First-principles data

Calculations on Re2C (P63/mmc) (r2SCAN structure) with PBEsol yield a product ρλ of resistivity and mean free path (constant mean free path, along a) of 15.9 ×10⁻¹⁶ Ω m², a product ρλ of resistivity and mean free path (constant mean free path, along c) of 6.66 ×10⁻¹⁶ Ω m² and a product ρλ of resistivity and mean free path (constant mean free path, from the conductivity's mean over directions) of 10.9 ×10⁻¹⁶ Ω m².
With harmonic transition-state theory on r²SCAN+rVV10//rev-vdW-DF2, we obtain for the surface reaction AlH2(CH3)* → AlH(CH3)* + H* on the Al-terminated γ-TiAl(110) surface (remark: the same calculation in rev-vdW-DF2 missed its lab check on barriers; the slab's lower magnetic state isn't used) a log10 of the forward rate constant in s⁻¹ (200 °C) of 12.4, a log10 of the forward rate constant in s⁻¹ (300 °C) of 12.4, a log10 of the forward rate constant in s⁻¹ (400 °C) of 12.4, a log10 of the backward rate constant in s⁻¹ (300 °C, per site at unit coverages) of 8.5 and a log10 of the reaction probability per collision from the gas (300 °C) of 0.0.